First-principles data

r2SCAN meta-GGA predicts that CoIr3 in Pm-3m has a largest atomic moment of 2.04 μB, a magnetisation of 0.00 T, a size of the spin polarisation at Fermi level of 0.00 % and a lead of parallel spins over the best other order of -56 meV per magnetic atom.
r2SCAN+rVV10 predicts that NiAsSe3 in C2/m has an exfoliation energy of 19.1 meV/Å² and an exfoliation energy without the dispersion term of 3.93 meV/Å².
r2SCAN meta-GGA predicts that MgPtSi in Pnma has a volume of 16 Å³ per atom.
r2SCAN, from the Fermi surface predicts that Cu$_2$HfSn in P6$_3$/mmc, No. 194 has a mean plasma frequency of 2.98 eV.
HSE06 hybrid DFT gives O$_7$Sn$_2$Ta$_2$ in Cmc2$_1$, No. 36 a theoretical band gap of 2.8 eV.
the study of a defect (r2SCAN, against HSE06's band edges, with one trapped carrier's self-interaction removed) predicts that an interstitial sodium atom in pyrochlore-type O$_7$Sc$_2$Si$_2$ has a defect's formation energy in mid-gap, under the growth that favours it of 4.22 eV and an interstitial's formation energy in mid-gap, from its element of 2.70 eV.
r2SCAN meta-GGA gives Cu$_5$Pt$_5$Sr$_2$ in Pmmm, No. 47 a density of 11.94 g/cm³, an energy above competing phases of -4 meV/atom, a cohesive energy of 4.82 eV/atom and a states at Fermi level of 0.34 per eV per atom.
a search for hops corrected in HSE06 (with a learned potential, which alone relaxed some or all structures) predicts that AlInO$_3$ in P6$_3$/mmc, No. 194 has a migration barrier for interstitial Cu along the easiest path, by HSE06 of 3.119 eV.
G₀W₀@r2SCAN predicts that MgZn2Se3 in Cc (against: ZnSe) has a theoretical band gap by G0W0 of 3.32 eV.
HSE06 hybrid DFT gives AgTa$_2$Te$_4$ in C2/m, No. 12 (no spin) a volume of 27 Å³ per atom.
r2SCAN meta-GGA predicts that an In$_3$Nd$_2$Rh$_4$(130) slab in Cmce, No. 64 has a surface energy of 1.3 J/m².
RPA, on RPBE's structures gives an IrTaZn(130) slab in Cmcm, No. 63 an adsorption energy of CO in the RPA of -1.40 eV.
r2SCAN+D4 predicts that Ag$_4$F$_{48}$PTa$_7$ in P1, No. 1 has a formation energy of -3.0 eV per atom.
r2SCAN+U gives Cr$_4$O$_{32}$P$_8$SbSn$_3$ in Cm, No. 8 a volume of 12 Å³ per atom.
RPBE predicts that Ca2Ni4Ge3P in P4mm (remark: +2.32 eV on another face) has an adsorption energy of H less that of S by RPBE of 1.45 eV.
r2SCAN meta-GGA predicts that an AgCu$_2$Se$_4$Ta(100) slab in P$\bar{4}$2m, No. 111 has a surface energy of 0.4 J/m².